| Crystal | System | Functional | Remark | log10 of the first-order pre-exponential factor for reaction of the adsorbed species in s⁻¹ at 250 °C | Decadic logarithm of the rate coefficient in s⁻¹ for reaction out of the adsorbed state at 250 °C |
|---|---|---|---|---|---|
| amorphous SiO2 with 4.1 OH per nm² | reaction O-[C4H12NSi]* + Hf(OiPr)4 → O-Hf(OiPr)3* + [C4H12NSi]OiPr (Hf(OiPr)4 = tetraisopropoxohafnium) at a full inhibitor layer of bis(dimethylamino)dimethylsilane (bound by SiMe2(NMe2)2 + H* → SiC4H12N* + C2H7N; 2.1 per nm²), less one molecule per cell,, 1.45 nm² cell, gas at 10 Pa | transition-state theory on r2SCAN+rVV10 | not checked against measurements; an unconfirmed saddle; crowded by its periodic images; one patch of a glass that a learned potential made; the reference layer relaxed to a lower form; the slab has a lower form; with estimated vibrations | 11.5 | -2.8 |